Calculated properties

## Ca4As2O9 in P-3c1
HSE06 results
highest principal lattice thermal conductivity at room temperature from the Peierls–Boltzmann equation with the HSE06 hybrid functional: 2.69 W/(m K)